{"formula": "Cs2W3O9(TeO3)", "sg": "P63", "xc": "PBE+D3", "c33 [GPa]": 46.4, "c44 [GPa]": 19.0, "c66 [GPa]": 44.6}
{"formula": "LiOH (lithium hydroxide)", "sg": "P4/nmm", "xc": "r2SCANh", "E_f [eV/atom]": -1.66, "experiment": "formation enthalpy -487.2 kJ/mol (tetragonal, 298 K)"}